formula; space group; system; theory; lowest zone-center optical phonon frequency (negative if imaginary) [cm-1]
TiSn2Se6; C2/m, No. 12; at the lattice parameters of HfSn2Se6; rVV10; -103.1